DFT results

HSE06 hybrid DFT run on CuCNS [P63mc], Te substituting for S, 1 in 8 (remark: doubtful: it includes the strain energy of another functional's geometry) finished: energy of substitution = 0.92 eV